Calculated properties

rev-vdW-DF2 run on Hf(HCl)(NH2)Cl2 adsorbate on the Hf/N-terminated HfN(100) facet (remark: the program warned about an electronic state) finished: internal Hf-N bond length of the adsorbate = 2.19 angstrom, internal N-H bond length of the adsorbate = 1.03 angstrom